First-principles data

Calculations on a zinc dopant on a cobalt site (Zn(Co)) in NiCoIr2 in I4/mmm (11.1% Zn substitution) with PBEsol yield a lattice parameter along the a axis of 3.721 Å, a unit cell dimension c of 7.111 Å, an avg. dopant–NN distance (12 neighbors) of 2.627 Å and a change in average atomic volume of 0.654 %.
With PET-OMAD-S (machine-learned potential), we obtain for MgAlInTe4 in Ama2 a bulk modulus K of 29 GPa.
Calculations on a neutral vacancy on the hydrogen sublattice (V(H)) in SrHOI in P63mc (32-atom simulation cell) with r²SCAN yield a net spin magnetisation per cell of 1 μ_B and a maximum local spin moment of 0.876 μ_B.
Calculations on a (100)-oriented film of TaAsO5 (around 10 Å in thickness, indices relative to the ordered structure's axes, outermost O exchanged for Se) with HSE06 yield a theoretical energy gap of 1.8 eV.
Calculations on BiScO3 in P21/c with r2SCAN+rVV10 yield a theoretical minimum direct band gap of 3.191 eV.
With vdW-DF-cx, we obtain for Cs5Na3Te8 in Cm (remark: doubtful: it includes the strain energy of another functional's geometry) a ΔH_f of -0.9 eV/atom.
Calculations on ordered WTe0.75S1.25 in Pm with vdW-DF2 yield a DOS near E_F (about ±0.4 eV) of 0.258 states/eV per atom.
Calculations on a (10-10)-oriented film of Zn2RuSi (around 10 Å in thickness, indices relative to the ordered structure's axes, outermost Ru exchanged for Fe) with BEEF-vdW yield a DOS near E_F (about ±0.2 eV) of 0.467 states/eV per atom, a DOS spin polarization near E_F of -23.46 % and a maximum local spin moment of 1.669 μ_B.
Calculations on the (010) surface plane of Ni4Pt3Fe in Immm (slab thickness = 3.7 Å) with PBEsol yield a DOS near E_F (about ±0.2 eV) of 1.502 states/eV per atom, a DOS spin polarization near E_F of -58.38 % and a maximum local spin moment of 3.162 μ_B.
Calculations on the (11-20) surface of MgLuAlO4 in R3m (8.4 Å film) with HISS yield a VBM depth below vacuum of 7.0 eV.
Calculations on a potassium dopant on a barium site (K(Ba)) in Sn2GaPtBa in I4mm (site fraction 1/5) with PBEsol yield a substitutional energy of 1.9 eV.
Calculations on a silver dopant on a tungsten site (Ag(W)) in D019 Ir3W in P63/mmc (site fraction 1/6) with TASK yield a DOS near E_F (about ±0.4 eV) of 0.506 states/eV per atom.